| crystal | space group | system | method | result |
|---|---|---|---|---|
| Cr4Ti5GeO18 | P-1, no. 2 | - | r2SCAN+U | shear modulus 109 GPa; modulus of elasticity in tension 280 GPa |
| ordered Mg0.75Cd0.25Te | P-4m2, no. 115 | - | r2SCAN+rVV10 | shear modulus 13 GPa; modulus of elasticity in tension 36 GPa |
| Cd4BeTe5 | I-4m2, no. 119 | - | G0W0@r2SCAN (with r2SCAN's spin-orbit coupling added) | calculated smallest direct gap from G0W0 with spin-orbit coupling 1.82 eV; calculated difference between the direct and fundamental band gaps (G0W0+SOC) 0.00 eV |
| Ni11O12 | P-3m1, no. 164 | - | r2SCAN | volumetric mass density 6.57 g/cm³; E_compound − E_competing phases 41 meV atom⁻¹; energy of cohesion 4.83 eV per atom; D(EF) 0.46 per eV per atom |
| Tb3PS2 | Immm, no. 71 | - | r2SCAN | lowest plasma energy Ep over electric-field directions 4.95 eV; middle principal plasma frequency normalised by the highest 0.92; solar-weighted absorptance of a planar surface 38 %; visible light transmittance of a film 200 nm thick 6 %; −ε′/ε″ (555 nm) 0.00; reflectance at 555 nm 11 % |
| Li3LuAt6 | C2, no. 5 | - | HSE06 | calculated energy gap 3.73 eV |
| Ni2Be3Si | P-3m1 | (0001) surface, no spin | PBEsol | work function Φ 4.36 eV |
| CaMg6Zn3 | P63mc | - | r2SCAN | volume per atom 22.1 Å3/atom |
| K3SbS3 | P213, no. 198 | - | HSE06 | calculated direct gap Eg^dir 3.65 eV; calculated Eg (with SOC) 3.51 eV |
| ThRhSn | P-62m | (21-31) surface | r2SCAN+rVV10 | γ_surf 1.57 J m⁻² |
| Pd17Ga5Th10O18 | I4/mmm, no. 139 | - | r2SCAN | volumetric mass density 10.45 g/cm³; E_compound − E_competing phases 60 meV atom⁻¹; energy of cohesion 6.38 eV per atom; D(EF) 0.19 per eV per atom |
| CaNiO3 | Cmcm, no. 63 | - | HSE06 | calculated direct gap Eg^dir 1.89 eV |
| WSe2 | P-6m2, no. 187 | - | HSE06+D3 | net magnetization 0.00 μB/atom |
| Rh2IrTe3 | P63/mmc | - | r2SCAN, intrinsic part, bands filled at 300 K | spin Hall conductivity (r2SCAN) 178 ħ/e S/cm; unconventional spin Hall conductivity (r²SCAN, spin polarisation along the spin flow) 475 ħ/e S/cm |
| ordered In0.8Ga0.2 | I4/m, no. 87 | - | r2SCAN+rVV10 | net magnetization 0.00 μB/atom |
| Li3Y2AlN4 | P-3m1 | - | r2SCAN | E_form -1.28 eV per atom |
| Sm2Te3 | Pnma | - | r2SCAN | e-ph coupling parameter for 0.1 excess electrons per atom using the r²SCAN functional 0.32; logarithmic average phonon frequency ω_log at a doping of 0.1 electrons per atom in r2SCAN 10.5 meV; Tc (anisotropic, r2SCAN, 0.1 e⁻/atom doping) 0.1 K; r2SCAN-calculated critical temperature for superconductivity at an electron doping level of 0.1 per atom 0.0 K |
| V2ReTc | Fm-3m, no. 225 | - | r2SCAN | net magnetization 0.00 μB/atom |
| MgBeTe2 | I-42d, no. 122 | - | r2SCAN | net magnetization 0.00 μB/atom |
| Hf3RuOs2 | P-3m1 | - | r2SCAN | volume per atom 16.9 Å3/atom |
| NaIn2S3 | Immm | (110) surface | r2SCAN+rVV10 | work function Φ 3.83 eV |
| CsCuO | Pnma, no. 62 | - | r2SCAN+U | net magnetization 0.00 μB/atom |
| Be2PH | Cmcm, no. 63 | - | r2SCAN | net magnetization 0.00 μB/atom |
| Mn2Ni3Sb2 | Immm, no. 71 | - | r2SCAN | volume per atom 15.5 Å3/atom |